Relaxed structures from a DFT study of an adlayer of IrCp on Ir(100)

They can include metastable forms and reference structures, such as a clean host or a free molecule. Learned potentials proposed many of the starting structures, and made any amorphous part.

A slab (C45H45Ir134), relaxed in rev-vdW-DF2 with the first 75 atoms held:
224
Lattice="13.643 0 0 0 13.643 0 0 0 27.5" pbc="T T F"
Ir 0 0 6
Ir 2.729 0 6
Ir 5.457 0 6
Ir 8.186 0 6
Ir 10.914 0 6
Ir 0 2.729 6
Ir 2.729 2.729 6
Ir 5.457 2.729 6
Ir 8.186 2.729 6
Ir 10.914 2.729 6
Ir 0 5.457 6
Ir 2.729 5.457 6
Ir 5.457 5.457 6
Ir 8.186 5.457 6
Ir 10.914 5.457 6
Ir 0 8.186 6
Ir 2.729 8.186 6
Ir 5.457 8.186 6
Ir 8.186 8.186 6
Ir 10.914 8.186 6
Ir 0 10.914 6
Ir 2.729 10.914 6
Ir 5.457 10.914 6
Ir 8.186 10.914 6
Ir 10.914 10.914 6
Ir 1.364 1.364 7.929
Ir 4.093 1.364 7.929
Ir 6.822 1.364 7.929
Ir 9.55 1.364 7.929
Ir 12.279 1.364 7.929
Ir 1.364 4.093 7.929
Ir 4.093 4.093 7.929
Ir 6.822 4.093 7.929
Ir 9.55 4.093 7.929
Ir 12.279 4.093 7.929
Ir 1.364 6.822 7.929
Ir 4.093 6.822 7.929
Ir 6.822 6.822 7.929
Ir 9.55 6.822 7.929
Ir 12.279 6.822 7.929
Ir 1.364 9.55 7.929
Ir 4.093 9.55 7.929
Ir 6.822 9.55 7.929
Ir 9.55 9.55 7.929
Ir 12.279 9.55 7.929
Ir 1.364 12.279 7.929
Ir 4.093 12.279 7.929
Ir 6.822 12.279 7.929
Ir 9.55 12.279 7.929
Ir 12.279 12.279 7.929
Ir 0 0 9.859
Ir 2.729 0 9.859
Ir 5.457 0 9.859
Ir 8.186 0 9.859
Ir 10.914 0 9.859
Ir 0 2.729 9.859
Ir 2.729 2.729 9.859
Ir 5.457 2.729 9.859
Ir 8.186 2.729 9.859
Ir 10.914 2.729 9.859
Ir 0 5.457 9.859
Ir 2.729 5.457 9.859
Ir 5.457 5.457 9.859
Ir 8.186 5.457 9.859
Ir 10.914 5.457 9.859
Ir 0 8.186 9.859
Ir 2.729 8.186 9.859
Ir 5.457 8.186 9.859
Ir 8.186 8.186 9.859
Ir 10.914 8.186 9.859
Ir 0 10.914 9.859
Ir 2.729 10.914 9.859
Ir 5.457 10.914 9.859
Ir 8.186 10.914 9.859
Ir 10.914 10.914 9.859
Ir 1.379 1.379 11.789
Ir 4.101 1.378 11.82
Ir 6.822 1.37 11.804
Ir 9.536 1.374 11.798
Ir 12.286 1.373 11.781
Ir 1.353 4.067 11.832
Ir 4.09 4.08 11.801
Ir 6.814 4.094 11.796
Ir 9.557 4.091 11.818
Ir 12.273 4.093 11.819
Ir 1.369 6.812 11.793
Ir 4.095 6.831 11.795
Ir 6.832 6.83 11.788
Ir 9.554 6.829 11.827
Ir 12.283 6.833 11.79
Ir 1.356 9.543 11.779
Ir 4.096 9.548 11.79
Ir 9.564 9.546 11.822
Ir 12.276 9.543 11.816
Ir 6.822 9.566 11.796
Ir 1.353 12.273 11.799
Ir 4.09 12.275 11.802
Ir 6.815 12.273 11.792
Ir 9.557 12.274 11.821
Ir 12.261 12.27 11.79
Ir 5.458 0.015 13.641
Ir 8.19 0.007 13.636
Ir 10.902 0.04 13.648
Ir 0.003 5.454 13.628
Ir 2.724 5.47 13.608
Ir 10.902 5.451 13.648
Ir 2.732 8.17 13.638
Ir 2.743 13.634 13.606
Ir 8.192 2.713 13.667
Ir 10.902 2.736 13.684
Ir 5.469 5.509 13.701
Ir 8.183 5.474 13.667
Ir 10.907 8.127 13.741
Ir 5.437 8.184 13.652
Ir 8.2 8.186 13.66
Ir 0.045 10.921 13.682
Ir 2.754 10.912 13.652
Ir 8.17 10.922 13.723
Ir 10.893 10.973 13.708
Ir 13.626 13.617 13.663
Ir 0.052 2.737 13.761
Ir 2.733 2.721 13.751
Ir 5.429 2.709 13.781
Ir 0.01 8.141 13.776
Ir 5.415 10.939 13.767
Ir 12.227 1.403 15.415
Ir 6.877 4.066 15.416
Ir 6.78 9.48 15.432
Ir 1.451 9.548 15.453
Ir 1.272 1.103 15.586
Ir 4.173 4.261 15.556
Ir 12.281 6.785 15.611
Ir 12.387 9.512 15.578
Ir 6.808 12.251 15.562
C 10.743 11.484 15.789
H 10.039 12.327 15.83
H 1.834 6.028 15.904
H 3.561 12.846 15.884
H 12.751 12.49 16.018
H 9.454 9.689 16.21
H 13.194 4.067 16.292
H 3.909 8.976 16.269
C 12.121 11.657 16.316
H 6.205 1.369 16.435
H 10.555 4.528 16.38
H 4.272 7.019 16.44
H 6.336 7.013 16.381
C 10.39 10.19 16.417
H 1.11 11.941 16.428
H 8.782 0.611 16.498
H 8.931 2.956 16.528
C 2.613 5.53 16.481
C 2.803 13.384 16.453
H 8.736 5.665 16.56
H 8.791 7.915 16.57
C 6.57 0.426 16.835
C 12.728 4.932 16.76
C 11.313 5.178 16.801
C 3.899 6.069 16.799
C 1.505 12.89 16.784
C 7.949 0.021 16.871
H 3.82 1.668 16.931
H 1.672 3.564 16.948
C 3.094 9.365 16.88
C 6.591 7.899 16.967
C 2.949 1.035 17.06
H 10.66 2.327 17.052
C 8.187 3.532 17.089
C 2.522 4.226 17.071
C 8.233 4.978 17.235
C 7.963 8.313 17.155
H 1.778 7.579 17.281
C 11.488 1.698 17.431
C 12.377 10.787 17.415
C 5.791 13.039 17.445
C 13.376 5.981 17.48
C 11.097 6.413 17.492
C 1.997 8.62 17.465
C 11.282 9.87 17.48
H 4.009 11.287 17.497
C 8.005 12.361 17.455
C 0.855 0.217 17.606
C 4.597 5.106 17.592
H 8.891 11.76 17.633
H 4.73 13.082 17.644
H 10.439 13.328 17.555
H 0.782 6.042 17.726
H 10.136 6.862 17.718
C 3.255 10.536 17.69
C 1.757 1.316 17.804
C 3.74 3.969 17.776
C 6.665 11.966 17.788
C 12.382 6.906 17.894
H 13.509 0.114 18.041
C 11.058 0.425 18.044
H 5.591 5.225 18.008
H 13.241 10.815 18.075
C 5.878 8.325 18.151
H 11.134 9.09 18.218
C 7.617 3.031 18.327
H 4.817 8.187 18.344
H 6.377 11.031 18.259
H 1.557 2.168 18.445
H 3.984 3.105 18.387
H 12.704 3.347 18.441
C 8.056 8.956 18.415
C 12.269 2.354 18.504
C 7.729 5.305 18.505
H 12.59 7.801 18.469
H 7.462 1.983 18.57
C 1.56 9.337 18.619
C 2.335 10.505 18.747
H 8.948 9.404 18.849
H 7.624 6.311 18.909
C 6.779 8.941 19.021
C 7.367 4.104 19.171
C 11.557 0.335 19.315
H 0.762 9.025 19.293
H 2.218 11.27 19.514
C 12.298 1.545 19.605
H 6.53 9.378 19.987
H 11.412 13.144 20.003
H 6.939 4.041 20.171
H 12.79 1.77 20.552

A slab (C45H45Ir134), relaxed in rev-vdW-DF2 with the first 75 atoms held:
224
Lattice="13.643 0 0 0 13.643 0 0 0 27.5" pbc="T T F"
Ir 0 0 6
Ir 2.729 0 6
Ir 5.457 0 6
Ir 8.186 0 6
Ir 10.914 0 6
Ir 0 2.729 6
Ir 2.729 2.729 6
Ir 5.457 2.729 6
Ir 8.186 2.729 6
Ir 10.914 2.729 6
Ir 0 5.457 6
Ir 2.729 5.457 6
Ir 5.457 5.457 6
Ir 8.186 5.457 6
Ir 10.914 5.457 6
Ir 0 8.186 6
Ir 2.729 8.186 6
Ir 5.457 8.186 6
Ir 8.186 8.186 6
Ir 10.914 8.186 6
Ir 0 10.914 6
Ir 2.729 10.914 6
Ir 5.457 10.914 6
Ir 8.186 10.914 6
Ir 10.914 10.914 6
Ir 1.364 1.364 7.929
Ir 4.093 1.364 7.929
Ir 6.822 1.364 7.929
Ir 9.55 1.364 7.929
Ir 12.279 1.364 7.929
Ir 1.364 4.093 7.929
Ir 4.093 4.093 7.929
Ir 6.822 4.093 7.929
Ir 9.55 4.093 7.929
Ir 12.279 4.093 7.929
Ir 1.364 6.822 7.929
Ir 4.093 6.822 7.929
Ir 6.822 6.822 7.929
Ir 9.55 6.822 7.929
Ir 12.279 6.822 7.929
Ir 1.364 9.55 7.929
Ir 4.093 9.55 7.929
Ir 6.822 9.55 7.929
Ir 9.55 9.55 7.929
Ir 12.279 9.55 7.929
Ir 1.364 12.279 7.929
Ir 4.093 12.279 7.929
Ir 6.822 12.279 7.929
Ir 9.55 12.279 7.929
Ir 12.279 12.279 7.929
Ir 0 0 9.859
Ir 2.729 0 9.859
Ir 5.457 0 9.859
Ir 8.186 0 9.859
Ir 10.914 0 9.859
Ir 0 2.729 9.859
Ir 2.729 2.729 9.859
Ir 5.457 2.729 9.859
Ir 8.186 2.729 9.859
Ir 10.914 2.729 9.859
Ir 0 5.457 9.859
Ir 2.729 5.457 9.859
Ir 5.457 5.457 9.859
Ir 8.186 5.457 9.859
Ir 10.914 5.457 9.859
Ir 0 8.186 9.859
Ir 2.729 8.186 9.859
Ir 5.457 8.186 9.859
Ir 8.186 8.186 9.859
Ir 10.914 8.186 9.859
Ir 0 10.914 9.859
Ir 2.729 10.914 9.859
Ir 5.457 10.914 9.859
Ir 8.186 10.914 9.859
Ir 10.914 10.914 9.859
Ir 1.373 1.382 11.792
Ir 4.105 1.384 11.837
Ir 6.826 1.356 11.823
Ir 9.542 1.367 11.813
Ir 12.29 1.353 11.799
Ir 1.362 4.07 11.815
Ir 4.079 4.078 11.778
Ir 6.817 4.081 11.774
Ir 9.566 4.075 11.793
Ir 12.276 4.093 11.806
Ir 1.36 6.835 11.818
Ir 4.11 6.838 11.802
Ir 6.842 6.842 11.807
Ir 9.553 6.825 11.835
Ir 12.285 6.818 11.787
Ir 9.539 9.549 11.823
Ir 12.283 9.542 11.82
Ir 1.359 9.557 11.8
Ir 4.099 9.561 11.772
Ir 6.824 9.552 11.82
Ir 1.359 12.279 11.807
Ir 4.097 12.285 11.812
Ir 6.809 12.265 11.8
Ir 9.541 12.269 11.817
Ir 12.277 12.287 11.78
Ir 8.2 0.003 13.637
Ir 8.213 5.416 13.636
Ir 2.707 5.467 13.593
Ir 5.482 5.468 13.637
Ir 2.711 8.206 13.629
Ir 2.728 10.921 13.614
Ir 10.901 10.904 13.617
Ir 13.636 10.921 13.65
Ir 2.721 13.64 13.62
Ir 2.732 2.748 13.746
Ir 8.2 2.723 13.679
Ir 10.909 2.731 13.66
Ir 0.024 2.752 13.749
Ir 13.638 5.448 13.654
Ir 10.923 5.453 13.669
Ir 8.23 8.139 13.729
Ir 0.001 8.178 13.687
Ir 5.385 8.187 13.695
Ir 10.949 8.172 13.665
Ir 8.179 10.948 13.729
Ir 5.457 13.639 13.652
Ir 10.899 13.626 13.714
Ir 5.406 2.701 13.764
Ir 5.433 10.928 13.8
Ir 0.043 13.583 13.763
Ir 12.25 1.384 15.41
Ir 6.874 4.072 15.391
Ir 12.325 6.798 15.515
Ir 1.315 1.326 15.6
Ir 4.19 4.34 15.555
Ir 4.006 9.587 15.61
Ir 6.729 9.562 15.596
Ir 6.845 12.29 15.617
Ir 12.191 12.291 15.579
H 2.029 6.437 15.733
C 8.465 7.635 15.795
H 6.528 6.492 15.896
H 9.221 6.838 15.852
H 1.656 11.082 15.998
H 3.494 13.147 16.015
H 6.87 1.514 16.138
H 4.584 7.117 16.149
H 11.611 9.533 16.114
C 2.757 5.868 16.311
C 7.087 7.353 16.253
H 9.664 11.424 16.338
H 1.352 8.491 16.396
H 9.598 9.498 16.352
H 9.16 0.113 16.506
H 9.473 2.06 16.466
H 11.667 3.417 16.455
C 8.692 8.933 16.488
C 2.809 0.102 16.613
C 4.108 6.25 16.59
C 2.318 10.491 16.623
C 6.97 0.575 16.683
C 11.672 10.47 16.666
H 3.913 2.044 16.779
C 2.156 9.08 16.834
C 10.636 11.459 16.818
H 1.588 4.089 16.914
H 13.219 4.426 16.94
H 1.014 12.432 16.907
C 8.186 13.487 16.892
C 3.032 1.458 17.027
C 2.508 4.647 17.016
C 11.54 2.544 17.109
H 8.35 3.313 17.06
H 10.565 4.988 17.127
C 1.52 13.36 17.093
C 12.78 5.389 17.168
C 10.162 2.125 17.305
C 11.382 5.692 17.252
C 3.486 10.91 17.343
C 5.912 13.51 17.338
H 4.887 0.194 17.411
C 7.498 3.913 17.436
C 13.509 6.592 17.415
C 6.728 8.149 17.366
C 12.817 10.921 17.4
H 3.884 11.907 17.423
C 4.657 5.32 17.523
H 0.94 6.678 17.505
C 11.256 7.086 17.524
C 7.739 9.139 17.535
H 0.119 10.397 17.494
C 12.567 7.641 17.627
C 11.173 12.525 17.606
H 8.655 5.849 17.702
H 10.328 7.632 17.665
C 3.174 8.655 17.736
C 7.864 12.331 17.656
C 0.955 0.821 17.79
C 1.897 1.882 17.788
C 3.662 4.33 17.803
H 12.807 8.656 17.906
C 6.456 12.335 17.909
H 10.671 13.438 17.916
H 5.64 5.389 17.974
H 5.858 8 17.993
C 4.014 9.764 18.001
H 8.575 11.606 18.026
C 12.499 12.159 17.991
C 7.984 5.116 18.137
H 3.293 7.663 18.156
H 13.621 0.879 18.253
H 6.197 2.252 18.309
H 1.764 2.804 18.335
H 7.777 9.864 18.341
C 12.12 2.568 18.454
C 6.701 3.203 18.46
H 3.796 3.514 18.503
H 5.915 11.589 18.48
C 9.952 1.849 18.638
H 13.107 2.947 18.713
H 4.883 9.756 18.653
H 13.141 12.726 18.653
H 9.018 1.518 19.093
C 11.173 2.137 19.352
C 7.516 5.114 19.424
C 6.72 3.92 19.624
H 7.726 5.867 20.184
H 11.302 2.057 20.431
H 6.224 3.645 20.556

A slab (C45H45Ir134), relaxed in rev-vdW-DF2 with the first 75 atoms held:
224
Lattice="13.643 0 0 0 13.643 0 0 0 27.5" pbc="T T F"
Ir 0 0 6
Ir 2.729 0 6
Ir 5.457 0 6
Ir 8.186 0 6
Ir 10.914 0 6
Ir 0 2.729 6
Ir 2.729 2.729 6
Ir 5.457 2.729 6
Ir 8.186 2.729 6
Ir 10.914 2.729 6
Ir 0 5.457 6
Ir 2.729 5.457 6
Ir 5.457 5.457 6
Ir 8.186 5.457 6
Ir 10.914 5.457 6
Ir 0 8.186 6
Ir 2.729 8.186 6
Ir 5.457 8.186 6
Ir 8.186 8.186 6
Ir 10.914 8.186 6
Ir 0 10.914 6
Ir 2.729 10.914 6
Ir 5.457 10.914 6
Ir 8.186 10.914 6
Ir 10.914 10.914 6
Ir 1.364 1.364 7.929
Ir 4.093 1.364 7.929
Ir 6.822 1.364 7.929
Ir 9.55 1.364 7.929
Ir 12.279 1.364 7.929
Ir 1.364 4.093 7.929
Ir 4.093 4.093 7.929
Ir 6.822 4.093 7.929
Ir 9.55 4.093 7.929
Ir 12.279 4.093 7.929
Ir 1.364 6.822 7.929
Ir 4.093 6.822 7.929
Ir 6.822 6.822 7.929
Ir 9.55 6.822 7.929
Ir 12.279 6.822 7.929
Ir 1.364 9.55 7.929
Ir 4.093 9.55 7.929
Ir 6.822 9.55 7.929
Ir 9.55 9.55 7.929
Ir 12.279 9.55 7.929
Ir 1.364 12.279 7.929
Ir 4.093 12.279 7.929
Ir 6.822 12.279 7.929
Ir 9.55 12.279 7.929
Ir 12.279 12.279 7.929
Ir 0 0 9.859
Ir 2.729 0 9.859
Ir 5.457 0 9.859
Ir 8.186 0 9.859
Ir 10.914 0 9.859
Ir 0 2.729 9.859
Ir 2.729 2.729 9.859
Ir 5.457 2.729 9.859
Ir 8.186 2.729 9.859
Ir 10.914 2.729 9.859
Ir 0 5.457 9.859
Ir 2.729 5.457 9.859
Ir 5.457 5.457 9.859
Ir 8.186 5.457 9.859
Ir 10.914 5.457 9.859
Ir 0 8.186 9.859
Ir 2.729 8.186 9.859
Ir 5.457 8.186 9.859
Ir 8.186 8.186 9.859
Ir 10.914 8.186 9.859
Ir 0 10.914 9.859
Ir 2.729 10.914 9.859
Ir 5.457 10.914 9.859
Ir 8.186 10.914 9.859
Ir 10.914 10.914 9.859
Ir 1.385 1.364 11.802
Ir 4.087 1.369 11.839
Ir 6.821 1.366 11.798
Ir 9.536 1.376 11.794
Ir 12.281 1.376 11.779
Ir 1.356 4.07 11.823
Ir 4.096 4.082 11.797
Ir 6.815 4.093 11.791
Ir 9.555 4.093 11.814
Ir 12.267 4.101 11.809
Ir 1.37 6.812 11.796
Ir 4.095 6.831 11.798
Ir 6.83 6.828 11.788
Ir 9.554 6.829 11.821
Ir 12.281 6.833 11.787
Ir 1.357 9.536 11.777
Ir 4.098 9.541 11.785
Ir 9.565 9.546 11.819
Ir 12.27 9.541 11.81
Ir 6.825 9.56 11.791
Ir 1.36 12.28 11.82
Ir 4.088 12.278 11.811
Ir 6.819 12.269 11.788
Ir 9.557 12.274 11.816
Ir 12.271 12.277 11.8
Ir 5.481 0.014 13.637
Ir 8.191 0.006 13.634
Ir 10.888 0.041 13.65
Ir 0.003 5.455 13.625
Ir 2.725 5.469 13.614
Ir 10.902 5.454 13.65
Ir 2.758 10.878 13.638
Ir 0.042 2.744 13.735
Ir 8.188 2.708 13.661
Ir 10.893 2.743 13.674
Ir 2.731 2.758 13.742
Ir 5.476 5.5 13.703
Ir 8.185 5.479 13.66
Ir 10.906 8.125 13.738
Ir 2.732 8.163 13.654
Ir 5.436 8.179 13.653
Ir 8.204 8.184 13.655
Ir 0.035 10.905 13.673
Ir 8.175 10.916 13.717
Ir 10.89 10.979 13.71
Ir 2.779 13.587 13.718
Ir 13.591 13.608 13.666
Ir 5.434 2.708 13.77
Ir 0.009 8.146 13.78
Ir 5.431 10.925 13.754
Ir 12.208 1.431 15.423
Ir 6.897 4.072 15.415
Ir 6.79 9.468 15.427
Ir 1.228 1.334 15.528
Ir 4.173 4.24 15.544
Ir 1.451 9.556 15.46
Ir 12.279 6.789 15.611
Ir 12.37 9.512 15.574
Ir 6.826 12.242 15.555
C 10.744 11.502 15.793
H 10.049 12.351 15.844
C 2.969 13.178 15.843
H 1.059 11.989 15.93
H 3.747 12.401 15.881
H 1.854 5.914 16.034
H 12.752 12.495 16.036
H 9.441 9.711 16.207
H 13.438 4.181 16.318
H 6.365 6.986 16.327
C 12.124 11.657 16.32
C 1.595 12.863 16.29
H 4.036 1.478 16.382
H 8.98 2.833 16.433
H 10.768 4.392 16.405
H 8.874 5.535 16.441
C 10.38 10.208 16.414
C 3.162 0.85 16.528
H 6.272 1.351 16.468
H 4.287 6.941 16.512
H 3.942 9.739 16.471
H 8.823 0.529 16.582
C 2.647 5.425 16.596
H 8.826 7.878 16.58
C 12.895 5.002 16.782
C 11.462 5.113 16.822
C 6.599 0.39 16.858
C 3.943 5.974 16.864
C 6.612 7.87 16.919
C 7.967 13.596 16.924
C 8.292 3.432 17.037
H 1.74 3.445 17.086
C 8.327 4.881 17.117
H 2.339 7.655 17.09
C 3.02 9.797 17.054
H 10.784 2.349 17.233
C 2.594 4.111 17.163
C 7.984 8.268 17.151
C 1.164 0.052 17.356
C 2.178 8.673 17.416
C 12.376 10.778 17.412
C 5.779 13.006 17.422
C 2.163 1.056 17.535
C 11.634 1.684 17.481
C 13.439 6.129 17.473
C 11.127 6.327 17.502
C 11.266 9.878 17.477
C 7.979 12.281 17.482
C 4.693 4.992 17.585
H 4.71 13.058 17.571
H 0.835 6.333 17.689
H 10.13 6.686 17.728
H 8.849 11.66 17.668
H 10.514 13.356 17.69
C 3.86 3.832 17.763
C 6.619 11.909 17.771
C 12.356 6.946 17.891
H 0.25 13.586 17.934
H 5.7 5.115 17.967
C 2.771 10.806 18.045
C 11.247 0.4 18.098
C 5.868 8.308 18.081
H 13.245 10.79 18.067
H 3.249 11.779 18.092
H 4.796 8.201 18.234
H 11.1 9.102 18.214
H 6.295 10.974 18.214
H 2.135 1.819 18.307
H 4.157 2.93 18.291
C 7.746 2.976 18.293
H 13.046 3.249 18.361
C 7.839 5.254 18.393
C 8.047 8.899 18.416
C 12.589 2.269 18.452
H 12.476 7.856 18.463
H 7.595 1.939 18.579
C 1.478 9.021 18.611
H 7.729 6.272 18.761
H 8.934 9.325 18.883
C 6.752 8.902 18.982
C 1.851 10.32 18.986
C 7.501 4.082 19.106
H 0.786 8.378 19.152
C 11.927 0.237 19.275
C 12.751 1.407 19.501
H 1.477 10.871 19.849
H 6.48 9.34 19.943
H 11.848 13.024 19.946
H 7.084 4.053 20.112
H 13.388 1.568 20.37

A slab (C45H45Ir134), relaxed in rev-vdW-DF2 with the first 75 atoms held:
224
Lattice="13.643 0 0 0 13.643 0 0 0 27.5" pbc="T T F"
Ir 0 0 6
Ir 2.729 0 6
Ir 5.457 0 6
Ir 8.186 0 6
Ir 10.914 0 6
Ir 0 2.729 6
Ir 2.729 2.729 6
Ir 5.457 2.729 6
Ir 8.186 2.729 6
Ir 10.914 2.729 6
Ir 0 5.457 6
Ir 2.729 5.457 6
Ir 5.457 5.457 6
Ir 8.186 5.457 6
Ir 10.914 5.457 6
Ir 0 8.186 6
Ir 2.729 8.186 6
Ir 5.457 8.186 6
Ir 8.186 8.186 6
Ir 10.914 8.186 6
Ir 0 10.914 6
Ir 2.729 10.914 6
Ir 5.457 10.914 6
Ir 8.186 10.914 6
Ir 10.914 10.914 6
Ir 1.364 1.364 7.929
Ir 4.093 1.364 7.929
Ir 6.822 1.364 7.929
Ir 9.55 1.364 7.929
Ir 12.279 1.364 7.929
Ir 1.364 4.093 7.929
Ir 4.093 4.093 7.929
Ir 6.822 4.093 7.929
Ir 9.55 4.093 7.929
Ir 12.279 4.093 7.929
Ir 1.364 6.822 7.929
Ir 4.093 6.822 7.929
Ir 6.822 6.822 7.929
Ir 9.55 6.822 7.929
Ir 12.279 6.822 7.929
Ir 1.364 9.55 7.929
Ir 4.093 9.55 7.929
Ir 6.822 9.55 7.929
Ir 9.55 9.55 7.929
Ir 12.279 9.55 7.929
Ir 1.364 12.279 7.929
Ir 4.093 12.279 7.929
Ir 6.822 12.279 7.929
Ir 9.55 12.279 7.929
Ir 12.279 12.279 7.929
Ir 0 0 9.859
Ir 2.729 0 9.859
Ir 5.457 0 9.859
Ir 8.186 0 9.859
Ir 10.914 0 9.859
Ir 0 2.729 9.859
Ir 2.729 2.729 9.859
Ir 5.457 2.729 9.859
Ir 8.186 2.729 9.859
Ir 10.914 2.729 9.859
Ir 0 5.457 9.859
Ir 2.729 5.457 9.859
Ir 5.457 5.457 9.859
Ir 8.186 5.457 9.859
Ir 10.914 5.457 9.859
Ir 0 8.186 9.859
Ir 2.729 8.186 9.859
Ir 5.457 8.186 9.859
Ir 8.186 8.186 9.859
Ir 10.914 8.186 9.859
Ir 0 10.914 9.859
Ir 2.729 10.914 9.859
Ir 5.457 10.914 9.859
Ir 8.186 10.914 9.859
Ir 10.914 10.914 9.859
Ir 1.368 1.382 11.788
Ir 4.094 1.382 11.812
Ir 6.832 1.353 11.8
Ir 9.544 1.379 11.806
Ir 12.294 1.373 11.788
Ir 1.352 4.084 11.819
Ir 4.088 4.074 11.79
Ir 6.817 4.096 11.796
Ir 9.563 4.086 11.809
Ir 12.274 4.106 11.806
Ir 1.365 6.81 11.801
Ir 4.101 6.825 11.808
Ir 6.814 6.803 11.797
Ir 9.549 6.819 11.811
Ir 12.283 6.836 11.79
Ir 1.357 9.543 11.774
Ir 4.095 9.552 11.804
Ir 6.816 9.558 11.823
Ir 9.559 9.557 11.815
Ir 12.274 9.56 11.815
Ir 1.361 12.261 11.792
Ir 4.1 12.27 11.822
Ir 6.818 12.279 11.785
Ir 9.543 12.277 11.83
Ir 12.269 12.274 11.802
Ir 10.907 0.038 13.633
Ir 10.911 2.748 13.647
Ir 2.739 5.471 13.626
Ir 2.724 8.178 13.607
Ir 8.2 8.197 13.623
Ir 2.743 10.909 13.643
Ir 2.735 13.637 13.594
Ir 5.46 0.006 13.656
Ir 2.723 2.714 13.741
Ir 5.445 2.685 13.737
Ir 8.192 2.721 13.68
Ir 0 5.455 13.669
Ir 8.213 5.458 13.708
Ir 10.902 5.454 13.676
Ir 5.471 8.184 13.655
Ir 10.891 8.168 13.711
Ir 0.066 10.933 13.7
Ir 5.458 10.922 13.689
Ir 8.151 10.929 13.666
Ir 10.881 10.987 13.716
Ir -0.001 13.614 13.691
Ir 8.181 13.639 13.681
Ir 0.035 2.774 13.771
Ir 5.425 5.526 13.759
Ir 0.018 8.189 13.755
Ir 12.254 1.359 15.394
Ir 6.816 4.04 15.426
Ir 4.085 4.106 15.473
Ir 12.3 6.795 15.464
Ir 6.765 12.292 15.528
Ir 1.309 1.192 15.571
Ir 6.937 6.783 15.565
Ir 1.397 9.504 15.585
Ir 12.326 9.498 15.568
C 10.654 11.465 15.8
H 1.864 5.478 15.875
H 9.949 12.307 15.881
H 3.978 0.172 16.004
H 3.928 8.134 15.996
H 9.367 9.649 16.061
H 1.859 12.128 16.112
H 12.693 12.406 16.11
H 9.752 1.261 16.254
H 7.393 9.48 16.367
C 10.283 10.139 16.356
C 12.023 11.591 16.368
H 9.489 7.713 16.502
C 3.068 0.329 16.578
H 11.145 3.497 16.59
C 2.468 4.974 16.647
C 3.151 8.619 16.583
H 3.86 10.733 16.577
C 1.947 13.071 16.644
H 7.326 2.148 16.684
H 12.94 4.643 16.739
H 10.344 5.351 16.797
C 7.382 8.499 16.832
C 10.65 1.33 16.872
H 4.259 6.327 16.866
C 8.486 7.577 16.893
C 3.116 10.017 16.91
H 1.684 6.98 17.024
H 5.797 0.956 17.09
C 11.366 2.567 17.101
C 1.978 8.011 17.131
C 12.555 5.549 17.212
C 6.235 13.623 17.246
H 8.434 0.4 17.346
C 7.208 3.052 17.31
C 3.674 5.502 17.255
C 2.764 1.472 17.374
C 11.138 5.831 17.364
C 11.133 9.75 17.433
C 12.217 10.682 17.449
H 4.433 12.313 17.441
C 5.509 12.403 17.395
C 7.626 13.323 17.367
C 0.949 0.045 17.464
H 3.403 2.334 17.515
H 0.872 3.688 17.494
C 8.003 6.379 17.486
C 6.242 7.876 17.451
H 5.267 8.326 17.605
C 6.445 11.348 17.581
C 7.758 11.914 17.555
H 9.411 3.38 17.72
C 1.802 4.213 17.666
H 8.558 5.474 17.687
C 1.936 10.257 17.685
H 8.688 11.37 17.695
H 13.621 13.286 17.739
C 6.623 6.56 17.825
C 1.236 9.015 17.807
H 6.185 10.321 17.794
C 1.462 1.305 17.911
C 10.963 0.472 17.986
H 5.074 2.829 18.065
C 8.401 3.357 18.11
H 11.005 8.898 18.097
H 1.644 11.202 18.13
H 10.598 13.1 18.128
H 13.03 10.703 18.166
C 12.044 2.45 18.346
C 6.11 3.048 18.294
H 6.013 5.793 18.284
C 13.208 6.187 18.336
H 0.305 8.825 18.332
C 10.976 6.586 18.545
H 0.939 1.979 18.575
C 3.674 5.081 18.614
H 0.627 6.147 18.552
H 12.631 3.24 18.814
C 11.79 1.171 18.877
C 2.526 4.3 18.855
H 10.031 6.933 18.959
C 12.245 6.794 19.133
C 8.037 3.555 19.415
H 4.426 5.318 19.363
C 6.604 3.374 19.528
H 12.194 0.776 19.809
H 2.271 3.826 19.803
H 12.434 7.346 20.054
H 8.715 3.788 20.236
H 6.027 3.46 20.448
